monoclinic In2Ga2AlP5 [Cm] was studied in HSE06@PBE, where its theoretical widest gap near the Fermi level equals 2.115 eV and its theoretical gap between filled and empty levels equals 2.115 eV.
Within DFT (LDA), the (10-10) trigonal IrPd3 surface [P-3m1] (9.4 Å thick layer) is found to have a mean distance to the nearest neighbour of 2.643 Å, a distance between the film's outermost nuclei of 8.360 Å and a shortest distance between two atoms of 2.598 Å.